Simulation summary

ωB97M-V/SMD//B3LYP-D4 predicts that the second intermediate in Ta–O bond cleavage of TaO(OH)2-OTaO(OH)2 (Ta2O5 cluster model) by HF in water (6 further explicit waters, etchant at 1 mol/L, a path on which the metal first binds the new group; at this point: with the bond whole and a new group other than water on the metal) has a Wiberg bond index of the Ta–O bond to the leaving group of 0.44, an intrinsic atomic orbital (IAO) charge on the Ta center of 1.96 e, an intrinsic atomic orbital (IAO) charge of the departing oxygen of -0.82 e and a Wiberg bond index (WBI) for the new Ta-F bond of 0.55. DD-r2SCAN gives O on As's site next to interstitial H in zinc-blende GaAs in F-43m (net spin 1 μB at charge +1 and 0 μB at charge 0, in a metastable form at charge 0) (remark: one charge is never the lowest (negative U); it has rearranged away from the named sites; one vibration describes it poorly; other motions may carry the capture; from an extrapolated curve; such barriers missed their lab check, and real ones can be far lower) a Marcus electron-capture barrier, q = +1 of 0.00 eV. harmonic transition-state theory on r2SCAN+rVV10//rev-vdW-DF2 gives the reaction RuCl2(CO)3* → RuCl2(CO)2* + CO* on Al-terminated RuAl(100) precovered with 13.0 H per nm² (1.07 nm² cell) (remark: the same calculation in rev-vdW-DF2 missed its lab check on clean surfaces' barriers; the layer rearranges into a higher form than its reference, and a lower one may exist; it may split as it lands; the barrier may be too high, as the path starts above the reactants' lowest state; may be too fast, as any rise to the separated fragments isn't counted) a log₁₀ of the forward rate constant k_f (s⁻¹) at 200 °C of 5.3, a log₁₀ of the forward rate constant k_f (s⁻¹) at 300 °C of 6.8 and a log₁₀ of the forward rate constant k_f (s⁻¹) at 400 °C of 7.8. RPBE on rescaled r2SCAN geometries gives an isolated [100] nanowire with a diameter of 2.04 nm, made of tetragonal tungsten disilicide in I4/mmm (78-atom W26Si52 repeat unit) (remark: functionals differ widely on its moments; its moments gain little, and may vanish with more k-points) a largest atomic moment, m_max of 0.00 Bohr magnetons. PBEsol ΔSCF on r2SCAN+rVV10 geometries gives a surface O atom (bonded to 3 Zn; 2.7 Å below the adsorbate-free surface's top heavy atom) beside intact adsorbed aniline on fluorinated wurtzite ZnO(10-10) with 11.9 F per nm² (adsorbed at an areal density of 0.75/nm²) (remark: its lab check passed, but had no case like this; the surface is metastable, as it has a lower form; a bond of the surface opens) an O 1s binding energy (referenced to the vacuum level of the adsorbate-free surface, calibrated to one measured line) of 536.63 eV and a XPS chemical shift of O 1s from the substrate component of -0.56 eV. TASK predicts that near-interface N_O in an a-Al2O3/a-InGaZnO4 stack (distance to interface 2 = 1.8 Å, in a-InGaZnO4, nearest neighbors 2 × In, 2 × Zn) (remark: one site in one model; includes a wider rearrangement of the stack; not converged with the cell's size; an unsure charge correction; the same calculation in HSE06 missed its lab check) has a (+5/+4) charge transition level above the a-InGaZnO4 VBM of 1.23 eV and a (+4/-1) charge transition level above the a-InGaZnO4 VBM of 1.11 eV. TASK gives a P vacancy with added H near the interface of Al2O3 on In-terminated InP(001) (2.0 Å into the InP from interface 1, the upper cation-terminated (001) face of InP against Al2O3) (remark: one site in one model; one charge is only metastable; includes a wider rearrangement of the stack; the same calculation in HSE06 missed its lab check) an energy of the +1/0 transition level relative to the valence-band edge of InP of -0.04 eV. HSE06 gives Te replacing As in cubic AlGa7As8 in F-43m (ordered alloy, 16e site, 4 Ga neighbours at a mean 2.46 Å) (remark: a further charge may be stable; this method missed its lab check) a maximum stable charge state, q_max of 1 e and a lowest thermodynamically stable charge state of 0.00 e.